DFT results

NbRh3 [Pm-3m, cubic], (110) in-plane biaxial strain of +3%, no out-of-plane cell relaxation by HSE12 => calculated band gap 0.0 eV
BaFGeSc [P4/nmm, tetragonal], (110) in-plane biaxial strain of +2%, no out-of-plane cell relaxation by DD-r2SCANH => calculated band gap 1.6 eV
ordered In0.75Ga0.125Al0.125Sb [R3m, rhombohedral] by DFT-HSE06 => calculated band gap 0.2 eV
CuGaRhTi [F-43m, cubic] by DFT-HSE06 => calculated band gap 0.0 eV